First-principles data

Task: estimate the r²SCAN result for a Ga dangling bond back-bonded to three N atoms near the HfO$_{2}$/GaN(0001) interface (0.7 Å into the GaN from interface 1, the Ga face, (0001), of GaN against HfO2, total charge 0, reaction: Ga• + NH3 → Ga-NH2 + H) (remark: one path at one site in one model; the released atom ends up bonded, not free; the products have a lower arrangement; the end differs between HSE06 and r2SCAN; not checked against measurements).
Answer: relative energy of the final state (zero: separated neutral dangling bond and NH$_{3}$ gas molecule) 0.76 eV